Calculated properties

beta-gallium(III) oxide (space group No. 12), Ca substitutional on Ga, Ga sublattice position coordinated by 6 O atoms, mean separation 2.00 Å, total spin magnetization 2 μB (charge state +1), 1 μB (charge state 0), metastable state of the 0 defect
functional: HISS
remark: such barriers missed their lab check, and real ones can be far lower
ΔE_b for e⁻ capture (Marcus), initial charge state +1: 1.52 eV

4H-silicon carbide (space group No. 186), complex of a C vacancy defect and a F substitutional on C, kk configuration on C sites, total magnetic moment 1 μ_B for q = 0 and 0 μ_B for q = -1
functional: HSE06 hybrid DFT
remark: the carrier changes its orbital on the way; one vibration describes it poorly; such barriers missed their lab check, and real ones can be far lower
Marcus activation energy for hole capture by the defect in charge state -1: 1.00 eV

silicon, complex of Pt at a substitutional site and Ge at a substitutional site, μ_tot(q = +1) = 1 μB, μ_tot(q = 0) = 0 μB
functional: HSE06 hybrid DFT
remark: the spin is unsure; the pair isn't bound at some charges; the carrier changes its orbital on the way; such barriers missed their lab check, and real ones can be far lower
Marcus activation energy for hole capture by the defect in charge state 0: 0.06 eV

monoclinic HfO2 (space group P21/c), C on O's site next to Si on Hf's site, on the O site with 4 Hf neighbours at a mean 2.20 Å, net spin 0 μB at charge 0 and 1 μB at charge -1
functional: HSE06 hybrid DFT
remark: it has rearranged away from the named sites; one charge is never the lowest (negative U); a lower electronic state was found; one vibration describes it poorly; the host also self-traps holes; from an extrapolated curve; such barriers missed their lab check, and real ones can be far lower
Marcus activation energy for hole capture by the defect in charge state -1: 0.08 eV